DFT results

calcite-type ScBO3 [R-3c, no. 167], at 300 K; r2SCAN; frequency below which heat is carried (50%): 133 cm-1; frequency below which heat is carried (90%): 264 cm-1
MgHg4S5 [P3m1, no. 156]; r²SCAN+rVV10; volume: 25.0 Å³/atom
CuVO4 [Imma, no. 74], at 300 K; r²SCAN+rVV10; cubic forces at classical thermal displacements percent of harmonic: 15; four phonon percent of heat carrying phonons scattering: 18; tunnelling percent of conductivity: 8
Sn3Ge [P-4m2]; r2SCAN; rms displacement along one axis at 0 K (Sn): 0.041 Å; rms displacement along one axis at 0 K (Ge): 0.044 Å
TlCuHfS3 [Cmcm, no. 63]; r2SCAN; electronic permittivity: 8.72; ionic permittivity: 26.8; refractive index: 2.95; birefringence: 0.381; reflectance below the gap: 0.244; electronic polarisability: 22.1 Å³ per formula unit
Mn2Fe(CN)6 [P-31m, no. 162]; HSE06; electronic permittivity: 3.55; refractive index: 1.88; birefringence: 0.148; reflectance below the gap: 0.094; electronic polarisability: 21.8 Å³ per formula unit
HgIn2S4 [Fd-3m, no. 227], electrons as charge carriers; r²SCAN + spin-orbit coupling; Seebeck coefficient at 900 K (doping 1e+18 per cm³): -335 μV/K; Seebeck coefficient at 900 K (doping 1e+19 per cm³): -164 μV/K
Ba5Dy8Zn4O21 [I4/m, no. 87]; r2SCAN; rms displacement along one axis at 298 K (Ba): 0.084 Å; rms displacement along one axis at 298 K (Dy): 0.062 Å; rms displacement along one axis at 298 K (Zn): 0.073 Å; rms displacement along one axis at 298 K (O): 0.084 Å
CaAg2F12 [P-4m2, no. 115]; r²SCAN and r²SCAN+rVV10 (remark: has imaginary modes); electronic permittivity: 3.27; refractive index: 1.81; birefringence: 0.012; reflectance below the gap: 0.083; electronic polarisability: 23.1 Å³ per formula unit; highest polar longitudinal frequency: 680 cm-1
Ti2Pt2GaSb [I-42d], at 300 K; r2SCAN; lattice thermal conductivity: 16 W/(m K); isotopically pure lattice thermal conductivity: 16 W/(m K); lattice thermal conductivity in 100 nm grains: 6.7 W/(m K); lattice thermal diffusivity: 7.6 mm²/s; isochoric heat capacity: 2.07 MJ/(m³ K); heat capacity weighted anharmonic linewidth percent of frequency: 0.46
AgCu2PS4 [Pmn2_1, no. 31]; r2SCAN (remark: signs depend on the cell's orientation); electrons' part of the Pockels coefficient (r33): 1.30 pm/V; electrons' part of the Pockels coefficient (r23): -1.01 pm/V; electrons' part of the Pockels coefficient (r42): -0.97 pm/V; electrons' part of the Pockels coefficient (r13): -0.55 pm/V; electrons' part of the Pockels coefficient (r51): -0.52 pm/V
In4GeSb2Te [I-42m, no. 121], electrons as charge carriers; HSE06 + spin-orbit coupling; highest power factor over relaxation time (300 K): 0.52 ×10¹⁰ W/(m K² s); highest power factor over relaxation time (600 K): 3.1 ×10¹⁰ W/(m K² s); highest power factor over relaxation time (900 K): 8.9 ×10¹⁰ W/(m K² s)